Calculated properties

Crystal	Space group	Case	Functional	Remark	Result	expt.
tetragonal Rh2MgCaN2	P4/mmm, no. 123	-	DFT-HSE06	-	density of states within about 0.4 eV of the Fermi level 0.366 states/eV per atom; highest zone-centre vibration of the computed cell 845.0 cm⁻¹	-
trigonal SnSi6C	P3m1, no. 156	-	DFT-HSE06	-	volume 19.1 Å³/atom	-
trigonal Cd2MgO3	P-3m1, no. 164	-	PET-OMAD-S (machine-learned potential)	-	shear modulus (Hill average) 61.13 GPa; Young's modulus (Hill average) 160.4 GPa; elastic constant C11 224.9 GPa; elastic constant C12 93.39 GPa; elastic constant C13 100.5 GPa; elastic constant C33 242.2 GPa	-
rhombohedral Sn6Cu3NiCo2	R-3, no. 148	-	DFT-PBEsol	-	density of states within about 0.4 eV of the Fermi level 0.562 states/eV per atom; shear modulus (Hill average) 49.10 GPa; Young's modulus (Hill average) 128.8 GPa; highest zone-centre vibration of the computed cell 252.8 cm⁻¹; energy of mixing from NiCuSn2 and CoCuSn2 in the P-3m1 structure -0.362 meV/atom; Poisson's ratio (Hill average) 0.311	-
tetragonal FeTi2H2	I4/mmm, no. 139	-	SevenNet-l3i5 (machine-learned potential)	without LO-TO splitting	top optical phonon 1275 cm-1	-
monoclinic ZnSn2Cd3O6	C2, no. 5	-	DFT-PBEsol	-	density 6.071 g/cm³; mean distance to the nearest neighbour 2.091 Å; lattice constant a 9.629 Å; lattice constant b 6.808 Å; lattice constant c 6.219 Å; β of the conventional cell 99.01 °	-
trigonal Ti5ZrC6	P-3m1, no. 164	-	DFT-r2SCAN	-	lattice constant a 3.112 Å; lattice constant c 15.21 Å; density 5.241 g/cm³; mean distance to the nearest neighbour 2.190 Å	-
tetragonal KP3	I4/mcm, no. 140	-	M06-SX	-	calculated band gap 1.93 eV	-
rhombohedral BiSb3Se4Te2	R3m, no. 160	-	MVS	-	mean electron mass 0.17 m_e	-
tetragonal Au3HgTa4Zr4	I4mm, no. 107	-	DFT-HSE06	-	energy of formation -0.28 eV/atom	-
cubic MgSr3O	Pm-3m, no. 221	-	vdW-DF	-	volume 30.3 Å³/atom	-
rhombohedral MnCaF6	R-3, no. 148	-4.5% uniaxial deformation along [0001]	DFT-r2SCAN	doubtful: two programs disagree under PBEsol	volume 14.1 Å³/atom	-
tetragonal OsSc2Zn3	P4/mmm, no. 123	-	DFT-HSE06	-	energy of formation -0.36 eV/atom	-
tetragonal Cu2ScLuO2Te2	P4mm, no. 99	at the lattice parameters of LuScCu2O2Se2	B1WC	-	calculated smallest direct gap 2.683 eV	-
monoclinic PbTlKI4	Cm, no. 8	-	BLYP	-	energy of formation -1.01 eV/atom	-
hexagonal close-packed titanium	-	uniaxial [0001] strain of +2%, laterally clamped	spline MEAM (force field)	-	energy relative to the unstrained cell 3.831 meV/atom; uniaxial stress, positive in tension 3.424 GPa	-
SnO2	P6322	-	DFT-PBEsol	-	energy of formation -1.29 eV/atom	SnO2 (cassiterite, P42/mnm): formation enthalpy -581 kJ/mol (298 K)
tetragonal MoWTa4	P4/mmm, no. 123	-	HSEsol	-	density of states within about 0.2 eV of the Fermi level 0.764 states/eV per atom	-
triclinic CdZn3Be2S4Te2	P1, no. 1	-	DFT-r2SCAN	-	mean electronic relative permittivity 6.180; long-wavelength refractive index (mean over directions) 2.486	-
MgAl2Se4	I-4	-	DFT-r2SCAN	-	lowest optical phonon at the zone centre (negative if imaginary) 84.58 cm⁻¹; mean electronic relative permittivity 4.923; long-wavelength refractive index (mean over directions) 2.219; birefringence (extraordinary less ordinary index) 0.035	-
monoclinic Zn2Ca2SiGe	C2/m, no. 12	-	HSEsol	-	volume 21.0 Å³/atom	-
cubic La3CAs	Pm-3m, no. 221	-	MS1	-	energy of formation -0.51 eV/atom	-
CaO2	Cmcm	+3% biaxial strain in the (001) plane	DFT-r2SCAN	without LO-TO splitting	top optical phonon 866 cm-1	-
rhombohedral NbHfC2	R-3m, no. 166	biaxially strained by +3% in the (11-20) plane, cell otherwise fixed	rSCAN	-	mean Fermi velocity 6.173 10⁵ m/s	-